| Compound | Space group | Method | Remark | Result |
|---|---|---|---|---|
| tetragonal V5B6 | I41/amd, tetragonal | r²SCAN | - | density 5.60 g/cm³; energy above competing phases 4 meV/atom; cohesive energy 6.39 eV/atom; states at Fermi level 0.33 per eV per atom |
| triclinic Ba7AgCu8Si16O48 | P1, triclinic | HSE | the magnetic order is undecided | net magnetic moment 0.0 μB/atom |